Calculated properties

Fe₃Co [Cmmm, no. 65]
functional: DFT-LDA
electronic density of states near the Fermi level (within about 0.2 eV): 0.855 states/eV per atom
avg. Fermi velocity vF: 3.183 10⁵ m/s
spin polarization around the Fermi energy: -16.45 %
max. atomic spin moment ms: 2.492 μB

Si₂GeSn [R3m, no. 160]
functional: DFT-LDA
V/N: 23.9 Å^3/atom